RbNaPtH2 (space group R3m, rhombohedral) | DFT (r2SCAN) | formation energy from the elements: -0.30 eV atom⁻¹